Relaxed structures from a DFT study of Sc on Hf's site next to Y on Hf's site in HfZrO4 (Pc)

They can include metastable forms and reference structures, such as a clean host or a free molecule. Learned potentials proposed many of the starting structures, and made any amorphous part.

A periodic cell (Hf22O96ScYZr24, charge -2), relaxed in r2SCAN:
144
Lattice="-5.2808 -10.1022 5.078 -5.2348 5.0511 -10.1561 5.2962 -5.0511 -10.1561" pbc="T T T"
Zr -0.113 -1.207 -17.741
O -1.386 -4.905 -16.52
O -1.392 0.211 -16.483
O -0.695 -2.169 -15.957
Hf -2.405 -6.217 -15.23
Sc 0.226 -3.892 -15.234
Hf -2.401 -1.186 -15.24
O -3.812 -5.246 -13.967
O -1.201 -4.869 -13.957
O -3.815 -0.195 -13.974
O -1.197 0.206 -13.971
O -4.536 -7.93 -13.405
O -1.906 -7.225 -13.403
O -4.536 -2.89 -13.407
O 0.769 -2.847 -13.397
O -1.908 -2.155 -13.401
Zr -2.745 -8.93 -12.678
Zr -5.38 -6.231 -12.695
Zr -0.126 -6.216 -12.708
Zr -2.739 -3.877 -12.706
Zr 2.485 -3.882 -12.688
Zr -0.114 -1.175 -12.702
Zr -2.756 1.179 -12.707
O -4.078 -10.211 -11.45
O -1.299 -9.84 -11.453
O -3.999 -5.237 -11.415
O 1.253 -5.242 -11.405
O 3.895 -4.857 -11.406
O -1.37 -4.85 -11.407
O -3.997 -0.194 -11.43
O -1.375 0.197 -11.418
O -5.95 -7.22 -10.856
O -3.309 -2.862 -10.855
O -5.934 -2.178 -10.86
O -3.321 2.189 -10.885
O -3.311 -7.903 -10.841
O -0.671 -7.21 -10.827
O 1.957 -2.886 -10.807
O -0.677 -2.185 -10.85
Hf 0.194 -8.938 -10.158
Hf 2.838 -6.226 -10.154
Hf -5.051 -3.869 -10.154
Hf -2.421 -1.169 -10.16
Hf -5.059 1.172 -10.175
Y -2.478 -11.317 -10.137
Hf -5.076 -8.913 -10.145
Hf -2.42 -6.223 -10.147
Hf 0.203 -3.876 -10.146
O -3.81 -5.226 -8.889
O 1.45 -5.244 -8.888
O -6.449 -4.855 -8.895
O -1.181 -4.854 -8.88
O 4.085 -4.865 -8.878
O -3.829 -0.193 -8.917
O -6.45 0.197 -8.906
O -1.169 0.171 -8.9
O -3.896 -10.217 -8.829
O -1.154 -9.868 -8.834
O -4.564 2.178 -8.394
O -4.553 -7.888 -8.331
O 0.716 -7.928 -8.324
O -7.193 -7.212 -8.339
O -1.931 -7.199 -8.314
O 3.331 -7.219 -8.343
O -4.558 -2.891 -8.319
O 0.698 -2.896 -8.314
O -7.188 -2.172 -8.343
O -1.93 -2.165 -8.332
O -1.876 -12.29 -8.165
Zr -0.139 -11.285 -7.595
Zr -2.77 -8.919 -7.607
Zr 2.502 -8.927 -7.61
Zr -5.407 -6.22 -7.614
Zr -0.133 -6.239 -7.616
Zr -8.039 -3.862 -7.615
Zr -2.769 -3.863 -7.604
Zr 2.494 -3.872 -7.613
Zr -5.403 -1.169 -7.609
Zr -0.139 -1.18 -7.611
Zr -2.803 1.172 -7.598
O -3.992 -0.308 -6.364
O -4.018 -10.302 -6.309
O 1.237 -10.284 -6.325
O -1.395 -9.905 -6.308
O -4.028 -5.251 -6.332
O -9.295 -5.242 -6.337
O 1.234 -5.239 -6.338
O -6.665 -4.866 -6.34
O -1.394 -4.868 -6.333
O -1.376 0.171 -6.346
O -3.398 2.076 -5.891
O -3.331 -7.915 -5.775
O 1.92 -7.917 -5.777
O -5.966 -7.245 -5.787
O -0.702 -7.237 -5.773
O -8.601 -2.86 -5.791
O 1.927 -2.859 -5.772
O -5.973 -2.209 -5.775
O -0.71 -2.197 -5.785
O -0.67 -12.264 -5.702
O -3.317 -2.904 -5.747
Hf 0.196 -13.983 -5.061
Hf -2.44 -11.285 -5.069
Hf -5.075 -8.931 -5.071
Hf 0.184 -8.932 -5.075
Hf -7.712 -6.232 -5.076
Hf -2.447 -6.224 -5.076
Hf -5.08 -3.882 -5.069
Hf 0.184 -3.877 -5.082
Hf -2.47 -1.162 -5.089
O -3.825 -10.301 -3.798
O -1.202 -9.905 -3.798
O -9.082 -5.236 -3.817
O -3.828 -5.246 -3.807
O -6.466 -4.876 -3.831
O -1.202 -4.858 -3.816
O -3.844 -0.219 -3.801
O -1.209 0.194 -3.821
O -4.55 -7.938 -3.27
O -7.198 -7.228 -3.268
O -1.93 -7.214 -3.254
O 0.687 -2.887 -3.258
O -1.946 -12.257 -3.223
O -4.582 -2.897 -3.243
O -1.942 -2.163 -3.247
Zr -2.778 -8.92 -2.536
Zr -5.42 -6.236 -2.531
Zr -0.145 -6.231 -2.546
Zr -2.788 -3.864 -2.536
Zr -0.16 -1.176 -2.541
O -4.027 -10.299 -1.257
O -1.393 -9.904 -1.255
O -4.01 -5.258 -1.252
O -1.396 -4.862 -1.27
O -5.912 -7.29 -0.77
O -3.31 -7.936 -0.696
O -3.349 -2.865 -0.704
O -0.725 -2.19 -0.72
Hf -2.456 -11.27 -0.002
Hf -5.086 -8.934 -0.007
Hf -2.455 -6.225 -0.002
O -3.844 -10.302 1.271
O -3.839 -5.242 1.269
O -4.576 -7.936 1.812
